Simulation summary

Q: What does PET-OMat-S (machine-learned potential) give for BaPb₂Te₃ (Immm, orthorhombic)?
A: The highest zone-centre vibration of the computed cell is 128.4 cm⁻¹.

Q: What does r2SCAN+D3(BJ)+SOC give for Ag₂CSc₂ (R3̄m, rhombohedral) (remark: doubtful: it includes the strain energy of another functional's geometry)?
A: The formation energy is -0.39 eV per atom.

Task: estimate the r2SCAN result for BaBiSe3 (Imma).
Answer: formation energy -0.99 eV per atom

Task: estimate the BLYP result for LuSe₈V₂Y (I4̄, tetragonal) ((001) in-plane biaxial strain of -0.75%).
Answer: volume 26.6 Å³ per atom